DFT results

Within r2SCAN-L, Pt6SiGe3 (space group C2/m) (remark: doubtful: it includes the strain energy of another functional's geometry) is found to have an energy relative to the composition-weighted average of Pt3Ge2 and Pt3Si2 in their Cmcm forms of 9.666 meV atom⁻¹.